DFT results

Q: What does PBEsol give for cubic Sc2AlIn [Fm-3m] (remark: without LO-TO splitting)?
A: The top zone-centre optical mode is 251 cm^-1.

Task: estimate the HSE12 result for tetragonal RuCoNiAl3 [P4mm] (+2% biaxial strain parallel to (001)).
Answer: electronic DOS in a window of about ±0.2 eV centered on the Fermi energy 0.174 states/eV per atom, strain-induced change in total energy 12.03 meV/atom and average in-plane stress (σxx + σyy)/2 (tensile > 0) 7.780 GPa

Q: What does PET-MAD-S 1.6 (machine-learned potential) give for Sr4N2HCl [R-3m]?
A: The second-order elastic constant C44 is 32.61 GPa, the ν_VRH is 0.191, the polycrystalline longitudinal sound velocity is 4.835 km/s, the transverse acoustic velocity vT in polycrystalline form is 2.987 km/s and the ΘD (elastic) is 352.7 K.

Task: estimate the PBEsol result for monoclinic AuAlS2 [P2/c] (+0.75% [001] uniaxial strain).
Answer: mean atomic volume 19 A^3/atom

Task: estimate the PBEsol result for trigonal BaZnBiH [P3m1].
Answer: effective mass of electrons 0.04 m_0

Task: estimate the r²SCAN+rVV10 result for trigonal nickel diselenide [P-3m1] (+1.2% biaxial strain parallel to (0001)).
Answer: electronic DOS in a window of about ±0.2 eV centered on the Fermi energy 0.445 states/eV per atom, mean magnitude of the group velocity on the Fermi surface 4.912 10⁵ m/s, strain-induced change in total energy 3.177 meV/atom and average in-plane stress (σxx + σyy)/2 (tensile > 0) 2.279 GPa

Q: What does r2SCAN give for cubic CdAl2 [Fm-3m]?
A: The electronic DOS in a window of about ±0.2 eV centered on the Fermi energy is 0.291 states/eV per atom and the mean magnitude of the group velocity on the Fermi surface is 11.20 10⁵ m/s.

Q: What does r2SCAN give for Ti2TaBi [P4/mmm] (remark: without LO-TO splitting)?
A: The top zone-centre optical mode is 239 cm^-1.

Q: What does PET-MAD-S 1.6 (machine-learned potential) give for Ge7C [Amm2] (-0.8% biaxial strain in the (001) plane)?
A: The mean atomic volume is 20 A^3/atom.

Q: What does AM05+SOC give for MgCu2-type YNi2?
A: The electronic DOS in a window of about ±0.2 eV centered on the Fermi energy is 0.519 states/eV per atom.

Q: What does TPSS give for rhombohedral Pb3HgSTe3 [R3m] (remark: doubtful: it includes the strain energy of another functional's geometry)?
A: The heat of formation is -0.3 eV per atom.

Experiment gives SiB6 (Pnnm) a band gap of 0.5 eV (approximate).
Task: estimate the HSE06 result for cubic silicon hexaboride.
Answer: calculated minimum direct band gap 1.070 eV

Q: What does r2SCAN give for orthorhombic CsAuHgTe2 [Cmme]?
A: The heat of formation is -0.6 eV per atom.

Task: estimate the LDA result for trigonal PbCd2SSe2 [P-3m1] (remark: doubtful: the gap is so narrow that the bands may be crossed or inverted).
Answer: calculated bandgap 0.0 eV

Q: What does HSE06 give for rhombohedral V3Nb3Pt2 [R32] (remark: doubtful: it includes the strain energy of another functional's geometry)?
A: The heat of formation is -0.5 eV per atom.

Task: estimate the BLYP result for tetragonal Mg3Cd3Zn4Sn2 [I4/mmm].
Answer: electronic DOS in a window of about ±0.4 eV centered on the Fermi energy 0.348 states/eV per atom